DFT results

We ran HSE06 hybrid DFT on MgRh₅ in R32 (at 6 GPa) and found that its V/N is 13.5 Å^3/atom.